DFT results

Within LDA, ordered CdSe₀.₄Te₀.₆ (I4̄m2, #119) is found to have a ΔEf of -0.42 eV per atom.

Within PBE+D3(BJ), ordered Cd₀.₅Zn₀.₅O (P3m1, #156) is found to have a mean atomic volume of 14.2 A^3/atom.

Within vdW-DF2, ordered GaP₀.₆As₀.₄ (R3m, #160) (-1.5% uniaxial strain along [1-100]) is found to have a direction-averaged hole mass mh (harmonic mean) of 0.131 mₑ.

Al3 As2 Sb1 (I4̄m2, #119) (-0.75% uniaxial strain along [001]) was studied in r2SCAN, where its length of lattice vector a equals 4.146 Å, its c equals 17.38 Å, its density equals 3.921 g cm⁻³, its mean nearest-neighbour distance equals 2.507 Å, its shortest center-to-vertex distance in the Sb coordination polyhedron equals 2.621 Å and its maximum first-shell bond length around antimony equals 2.621 Å.

Within PBEsol, In4GaAlN6 (Cm) (+2% uniaxial strain along [001]) is found to have a maximum first-shell bond length around nitrogen of 2.182 Å and a mean transverse strain ε_trans of -0.650 %.

Within PBEsol, Ag3AsO3 (R3c) (-1% biaxial strain in the (0001) plane) is found to have a length of lattice vector a of 7.924 Å, a c of 10.53 Å, a density of 7.771 g cm⁻³, a mean nearest-neighbour distance of 1.977 Å, a shortest center-to-vertex distance in the Ag coordination polyhedron of 2.238 Å and a maximum first-shell bond length around silver of 2.489 Å.

Within PBEsol, ordered Mg₀.₅Cd₀.₅Se (P3m1, #156) (P3m1 order with 25% unlike pairs) (remark: doubtful: it includes the strain energy of another functional's geometry) is found to have a ΔEf of -0.86 eV per atom.

Bi1 Ge1 S4 Sb1 (I4̄m2, #119) was studied in PET-MAD-S 1.6 (machine-learned potential), where its frequency of the lowest Γ-point optical mode (negative values denote imaginary frequencies) equals -210.8 cm-1.

Within HSE06, As2 Cl2 Nb1 V1 (P2/m, #10) is found to have a maximum atom-resolved spin moment of 2.072 Bohr magnetons.

In2GeSiO7 (Cm) was studied in RPBE, where its calculated energy band gap equals 2.74 eV.

Within RPBE, Al2 In1 O6 Sc1 (R3, #146) (+1% biaxial strain in the (11-20) plane) is found to have a calculated energy band gap of 3.10 eV.

Within WC, Lu1 O7 Sc1 Si2 (C2, #5) (+1.8% shear strain between [010] and [001]) is found to have a direction-averaged hole mass mh (harmonic mean) of 3.073 mₑ.